First-principles data

r²SCAN+D3(BJ)-ATM run on ordered Hf0.25Zr0.75Si2 (space group Cm, #8), ordered, space group Imm2 (remark: doubtful: it includes the strain energy of another functional's geometry) finished: configurational energy (Cm ordering taken as zero) = -0.063 meV atom⁻¹
r²SCAN+D3(BJ)-ATM run on ZrTa3Pt2Ge4 (space group P1, #1), ordering with P1 symmetry, 50% of pairs unlike (remark: doubtful: it includes the strain energy of another functional's geometry) finished: configurational energy (Cm ordering taken as zero) = 12.04 meV atom⁻¹
r2SCAN run on Y4N2STeSe (space group P-1, #2), ordering with P-1 symmetry, 80% of pairs unlike finished: configurational energy (Cm ordering taken as zero) = 1.409 meV atom⁻¹
CAM-B3LYP run on MgCu2In2S5 (space group P1, #1), ordered, space group P1 (remark: doubtful: it includes the strain energy of another functional's geometry) finished: configurational energy (Cm ordering taken as zero) = 22.76 meV atom⁻¹
r2SCAN run on AuZnInSe3 (space group Cc, #9), ordering with P1 symmetry, 71% of pairs unlike (remark: doubtful: it includes the strain energy of another functional's geometry) finished: configurational energy (Cm ordering taken as zero) = -1.447 meV atom⁻¹
r2SCAN run on NaLi3O4 (space group P1), P1 order (remark: doubtful: the cells may differ in a second way, such as a distortion that only some of them made, so their differences needn't come from the stated change) finished: configurational energy (Cm ordering taken as zero) = -31.54 meV atom⁻¹
SCAN run on Sc2AlNbO7 (space group C2/m, #12), ordering with C2/m symmetry, 100% of pairs unlike (remark: doubtful: it includes the strain energy of another functional's geometry) finished: configurational energy (Cm ordering taken as zero) = 8.598 meV atom⁻¹
PBEsol run on InGaAl2N3P (space group Imm2, #44) finished: configurational energy (Cm ordering taken as zero) = 6.162 meV atom⁻¹
vdW-DF-C09 run on Sn3Hg3Se2Te4 (space group C2/m, #12), ordering with C2/m symmetry, 50% of pairs unlike (remark: doubtful: it includes the strain energy of another functional's geometry) finished: configurational energy (Cm ordering taken as zero) = 6.589 meV atom⁻¹
HSE06 run on K2CdGeSe3S (space group Cmm2, #35) finished: configurational energy (Cm ordering taken as zero) = 0.491 meV atom⁻¹
HSE06 run on ZrTeSe (space group P1), P1 order with 67% unlike pairs (remark: doubtful: it includes the strain energy of another functional's geometry) finished: configurational energy (Cm ordering taken as zero) = 1.323 meV atom⁻¹
LDA run on Pt3AgAu (space group P1) (remark: doubtful: it includes the strain energy of another functional's geometry) finished: configurational energy (Cm ordering taken as zero) = -0.352 meV atom⁻¹
MACE-MPA-0 (machine-learned potential) run on Ni2Pd2Au3In2 (space group P-1), P-1 order with 43% unlike pairs finished: configurational energy (Cm ordering taken as zero) = -13.46 meV atom⁻¹
optPBE-vdW run on Cu2ZnGeSTe3 (space group Aem2, #39) (remark: doubtful: it includes the strain energy of another functional's geometry) finished: configurational energy (Cm ordering taken as zero) = 19.14 meV atom⁻¹
HSE06+D3(BJ) run on ordered GaTe0.25S0.75 (space group Pm, #6), ordering with P1 symmetry, 39% of pairs unlike (remark: doubtful: it includes the strain energy of another functional's geometry) finished: configurational energy (Cm ordering taken as zero) = -0.655 meV atom⁻¹
HSEsol run on CoRuCu10 (space group Cm, #8), ordered, space group Imm2 (remark: doubtful: it includes the strain energy of another functional's geometry) finished: configurational energy (Cm ordering taken as zero) = -8.072 meV atom⁻¹